Compound  Case  Functional  Remark  Optical effective mass along the c axis (undoped host, rigid bands, same electron concentration) [mₑ]  Optical effective mass normal to c of the undoped host at the same electron density in the rigid-band approximation [mₑ]
InN:Si (P6₃mc) with [Si] = 4.5×10²⁰ cm⁻³ (1.39% of In sites)  without spin-orbit coupling, periodic arrangement of neutral dopant atoms, undoped bulk r2SCAN cell dimensions  r2SCAN  the same calculation in HSE06 missed its lab check  0.314  0.344